Computed values

the intermediate in the aqueous cleavage of the Nb-O bond of NbO(OH)2-ONbO(OH)2 (a cluster model of Nb2O5) by H3PO4 (3 further explicit waters, etchant at 1 mol/L, a path on which the metal first binds the new group; at this point: with the bond whole and a new group other than water on the metal) was studied in ωB97M-V/SMD//B3LYP-D4, where its Nb-O Wiberg bond order (bond to the leaving group) equals 0.85, its intrinsic atomic orbital charge on the central Nb equals 1.80 e and its intrinsic atomic orbital charge on the leaving O equals -0.76 e.

the first transition state for Nb-O bond cleavage by HF with H₃O⁺ in the Nb₂O₅ cluster model NbO(OH)₂-ONbO(OH)₂ in water (3 further explicit waters, etchant at 1 mol/L, its parts already together, a path on which the metal first binds the new group; at this point: Nb-F forms and H transfer) was studied in ωB97M-V/SMD//B3LYP-D4, where its Nb-O Wiberg bond order (bond to the leaving group) equals 0.70 and its Nb-F Wiberg bond order (forming bond) equals 0.08.